Computed values

SiF4 adsorbed on Mo(110) by detailed balance with unit sticking on optB88-vdW//rev-vdW-DF2 (remark: the same calculation in rev-vdW-DF2 missed its lab check on binding energies) → log10 k_des (s⁻¹) at 200 °C 12.1, log10 k_des (s⁻¹) at 300 °C 12.5, log10 k_des (s⁻¹) at 400 °C 12.7